With optB88-vdW//r²SCAN+rVV10, we obtain for the reaction MoO2Cl2 → MoO2Cl* + Cl* at a full inhibitor layer of benzenethiol (bound by PhSH → C6H5S* + ½ H2; 2.0 per nm²), less one molecule per cell, on clean (110) surface of molybdenum (1.54 nm² cell) (remark: not checked against measurements) a reaction energy (from the separated reactants to the adsorbed products) of -5.17 eV.
Calculations on the reaction [C6H6N]* + Hf(NMe2)4 → NMe2* + [C6H6N]Hf(NMe2)3 (Hf(NMe2)4 = tetrakis(dimethylamido)hafnium) at a full inhibitor layer of aniline (bound by aniline → C6H6N* + ½ H2; 3.9 per nm²) on bare Cu(100) (1.01 nm² cell, gas at 10 Pa) with transition-state theory on optB88-vdW//r²SCAN+rVV10 (remark: not checked against measurements; a surface atom is drawn up, over an unknown barrier; an inhibitor lifts off the surface, over an unknown barrier; an unconfirmed saddle; the separated products may be too high; with estimated vibrations) yield a log10 of the net rate per site in s⁻¹, ignoring competing reactions (150 °C) of -26.3, a log10 of the net rate per site in s⁻¹, ignoring competing reactions (250 °C) of -21.2 and a log10 of the net rate per site in s⁻¹, ignoring competing reactions (350 °C) of -17.4.
With optB88-vdW//r²SCAN+rVV10, we obtain for the reaction [C6H5O]* + Hf(NMe2)4 → NMe2* + [C6H5O]Hf(NMe2)3* (Hf(NMe2)4 = tetrakis(dimethylamido)hafnium) at a full inhibitor layer of phenol (bound by phenol → C6H5O* + ½ H2; 2.7 per nm²) on bare W(110) (1.48 nm² cell) (remark: not checked against measurements) a reaction energy (from the separated reactants to the adsorbed products) of -0.48 eV.
Calculations on the reaction Ru(tmm)(CO)3 → C7H5O3Ru* + H* (by C-H scission; Ru(tmm)(CO)3 = tricarbonyl(trimethylenemethane)ruthenium) at a full inhibitor layer of 1-hexene (bound by BuCHCH2 → C6H11* + ½ H2; 4.4 per nm²), less one molecule per cell, on clean (0001) surface of ruthenium (1.57 nm² cell) with rev-vdW-DF2//r²SCAN+rVV10 (remark: not checked against measurements) yield a reaction energy (from the separated reactants to the adsorbed products) of -0.49 eV.
Calculations on the reaction O-H* + Hf(NMe2)4 → O-Hf(NMe2)3* + HNMe2 (Hf(NMe2)4 = tetrakis(dimethylamido)hafnium) at a full inhibitor layer of (dimethylamino)trimethylsilane (bound by SiMe3(NMe2) + H* → SiC3H9* + C2H7N; 3.1 per nm²), less one molecule per cell, on hydroxylated monoclinic HfO<sub>2</sub>(-111) slab with a terminal OH density of 2.3 nm⁻² and a bridging OH density of 2.3 nm⁻² (1.31 nm² cell) with rev-vdW-DF2//r²SCAN+rVV10 (remark: not checked against measurements; a surface atom is drawn up, over an unknown barrier; the reference layer relaxed to a lower form) yield a reaction energy (from the separated reactants to the adsorbed products) of 0.30 eV.
With transition-state theory on ωB97M-V//r²SCAN+rVV10, we obtain for bis(ethylcyclopentadienyl)ruthenium adsorbed on a full inhibitor layer of 1,2-ethanedithiol (bound by ethanedithiol + NH2* → C2H5S2* + NH3; 3.4 per nm²) on amorphous Si3N4 with 4.3 NH2 and 4.3 NH per nm² (1.16 nm² cell, gas at 10 Pa) (remark: not checked against measurements; crowded by its periodic images; one patch of a glass that a learned potential made; the reference layer relaxed to a lower form; the slab has a lower form; with estimated vibrations) a log10 of the equilibrium fractional coverage by the intact molecule, ignoring reactions (250 °C) of -6.7.
Calculations on the reaction O-H* + Hf(OtBu)4 → O-Hf(OtBu)3* + tBuOH (Hf(OtBu)4 = tetrakis(tert-butoxo)hafnium) at a full inhibitor layer of acetic acid (bound by AcOH + OH* → C2H3O2* + H2O; 3.4 per nm²), less one molecule per cell, on a-SiO<sub>2</sub> with an OH site density of 4.1 sites/nm² (1.45 nm² cell, gas at 10 Pa) with transition-state theory on optB88-vdW//r²SCAN+rVV10 (remark: not checked against measurements; one patch of a glass that a learned potential made; the separated products may be too high; the slab has a lower form; with estimated vibrations) yield a log10 of the rate constant of desorption of the gaseous product in s⁻¹ (250 °C) of 12.7.
With transition-state theory on rev-vdW-DF2//r²SCAN+rVV10, we obtain for the reaction Ru(chd)(cymene·H)* + H2 → RuH(chd)* + cymene·H2 (with further changes of bonds) on amorphous WO3 with 4.1 OH per nm² (a model of tungsten's native oxide), carrying the product of O-H* + Ru(cymene)(chd) → O-Ru(chd)(cymene·H)* (1.46 nm² cell, gas at 10 Pa) (remark: not checked against measurements; a lower path may exist; one patch of a glass that a learned potential made) a Arrhenius activation energy of the reaction from the adsorbed state (250 °C) of 1.06 eV, a log10 of the rate constant of the reaction from the adsorbed state in s⁻¹ (250 °C) of 1.1 and a log10 of the reaction probability per collision (250 °C) of -11.2.
With r²SCAN+rVV10, we obtain for the reaction C5H4N* + H2O → pyridine + OH* at a full inhibitor layer of pyridine (bound by pyridine → C5H4N* + H*; 3.8 per nm²) on bare C54 TiSi<sub>2</sub>(001) surface (1.57 nm² cell) (remark: the slab has a lower form) a Bader charge of the reacting Si atom at the transition state of -0.17 e, a Bader charge of the reacting C atom at the transition state of -0.08 e, a Bader charge of the reacting N atom at the transition state of -1.31 e, a Bader charge of the reacting O atom at the transition state of -1.21 e and a Bader charge of the reacting H atom at the transition state of 0.45 e.
Calculations on the reaction MoO2Cl2 → MoO2Cl* + Cl* at a full inhibitor layer of butanethiol (bound by BuSH → C4H9S* + ½ H2; 7.0 per nm²), less one molecule per cell, on clean (111) surface of rhodium (0.99 nm² cell, gas at 10 Pa) with transition-state theory on optB88-vdW//r²SCAN+rVV10 (remark: not checked against measurements; its electronic state is in doubt; r2SCAN+rVV10's magnetism here may be an artefact; the reference layer relaxed to a lower form; with estimated vibrations) yield a log10 of the rate constant of the reaction from the adsorbed state in s⁻¹ (400 °C) of -2.7.
Calculations on Si3H8 adsorbed on Si<sub>0.5</sub>Ge<sub>0.5</sub>(100)-2×1 surface with one chlorine atom bonded to each end of every dimer (1.22 nm² cell) with transition-state theory on ωB97M-V//r²SCAN+rVV10 (remark: not checked against measurements; one random arrangement of the alloy) yield a log10 of the rate constant of molecular desorption in s⁻¹ (150 °C) of 12.9.
Calculations on the reaction [C5H9O2]* + Mo(CO)6 → [C5H9O2]Mo(CO)5* + CO at a full inhibitor layer of pivalic acid (bound by tBuCOOH → C5H9O2* + ½ H2; 3.9 per nm²) on clean TiN(100) surface (1.78 nm² cell) with rev-vdW-DF2//r²SCAN+rVV10 (remark: not checked against measurements; from a constrained structure, not a true saddle; its electronic state is in doubt; the reference layer relaxed to a lower form) yield an activation barrier (from the adsorbed state) of 5.80 eV.